compound  symmetry  case  theory  remark  result
MnCoCuAl  P4mm  -  SevenNet-l3i5 (machine-learned potential)  not the ground state; without LO-TO splitting  highest zone-center phonon frequency 363 cm-1
RbSn3  -  film with its surfaces parallel to the (0001) planes, t ≈ 8 Å, outermost Rb atoms replaced with Ba  DFT-PBE  -  calculated band gap 0.00 eV
(100)-oriented zirconium germanate surface  Cmmm  slab thickness = 6.5 Å  MACE-MPA-0 (machine-learned potential)  -  surface energy 0.52 J/m2
InGaO3  R3m  -  MACE-MPA-0 (machine-learned potential)  -  shear modulus (Hill average) 66.84 GPa; Young's modulus (Hill average) 175.8 GPa; elastic constant C11 245.4 GPa; elastic constant C12 138.2 GPa; elastic constant C13 103.7 GPa; elastic constant C33 244.8 GPa
CaMgCdS3  P-62m  -  PET-OMat-S (machine-learned potential)  -  volume 23.1 Å³/atom
VAsBr  P3m1  2D slab, 2-layer-thick film  PBE+D3(BJ)  -  mean distance to the nearest neighbour 2.514 Å; height between the outermost atoms 9.454 Å; mean spacing of the layers 6.152 Å
HfZr3O8  Pmm2  Ta(Zr) defect (site 2 of 2), on 1 of 6 sublattice sites  DFT-PBE  -  lattice constant a 3.618 Å; lattice constant b 7.220 Å; lattice constant c 5.251 Å; change in volume per atom -0.331 %
(11-20)-oriented Al2PAs surface  P3m1  slab thickness = 7.8 Å  PBE+D4  -  ionization energy 5.72 eV
SnGe3  R3m  (11-20) surface, 4.2 Å film, hydrogen-capped  DFT-r2SCAN  -  distance between the film's outermost nuclei other than H 2.159 Å; shortest distance between two atoms other than H 2.431 Å
(010)-oriented TiPtSiGe surface  Pmc21  slab thickness = 19.6 Å  DFT-r2SCAN  doubtful: it includes the strain energy of another functional's geometry  surface energy 1.51 J/m2
Pb2ZrTiO4S2  I4mm  N substituting for S (next to 1 Zr), 1 in 6  PET-OMat-S (machine-learned potential)  -  substitution energy 2.47 eV
(110)-oriented PbLi2Sn surface  Fm-3m  slab thickness = 9.9 Å  r²SCAN+D3(BJ)  doubtful: it includes the strain energy of another functional's geometry  surface energy 0.60 J/m2